Si3Ti2 [Fmmm, orthorhombic], substitutional Zr on the Ti site (11-fold site), 1 in 12
functional: DFT-LDA
remark: doubtful: it includes the strain energy of another functional's geometry
substitution energy: -0.5 eV

CuInGe2O6 [R3]
functional: DFT (PBEsol)
average DOS within approximately ±0.4 eV of the Fermi level: 0.669 states/eV per atom